[DFT-LDA] BiIn2IrO8 in Cmmm: theoretical band gap = 0.0 eV
[GGA-PBEsol] PtGeO in Pca21: volume = 14 Å³ per atom
[HSE03] Bi2NiMn6 in P-62m: volume = 20 Å³ per atom
[HSE] VMo8 in I4/mmm: theoretical band gap = 0.0 eV
[PET-OMat-S (machine-learned potential)] Ag6CdIn in P4/mmm: formation energy = -0.1 eV per atom
[HSE] Ga2B3N5 in Cm, +0.75% biaxial strain in the (010) plane: lattice constant a = 9.225 Å, lattice constant b = 2.758 Å, lattice constant c = 6.976 Å, density = 5.111 g/cm³, mean distance to the nearest neighbour = 1.642 Å, shortest distance from N to its first shell of neighbours = 1.549 Å
[GGA-PBEsol] Al6AgBa in P4/mmm, on the lattice of BaAgZn6: density of states within about 0.2 eV of the Fermi level = 0.277 states/eV per atom
[MACE-MPA-0 (machine-learned potential)] La6C2InSb in Fm-3m: longitudinal speed of sound in a polycrystal = 3.712 km/s, transverse speed of sound in a polycrystal = 2.014 km/s, elastic Debye temperature = 222.1 K
[GGA-PBEsol] TiWSi2C4 in P3m1, P3m1 order with 30% unlike pairs (remark: doubtful: the average over energy may be far from the value at the Fermi level itself, and can even change the other way): density of states within about 0.4 eV of the Fermi level = 0.329 states/eV per atom
[TM] BeSiSb2 in Amm2: formation energy = 0.2 eV per atom
[MACE-MPA-0 (machine-learned potential)] PdPtGe in P63mc, +1.2% biaxial strain in the (0001) plane: volume = 16 Å³ per atom
[PET-OMAD-S (machine-learned potential)] MgCdHg2Se4 in Pmm2 (remark: without LO-TO splitting): highest zone-center phonon = 274 cm⁻¹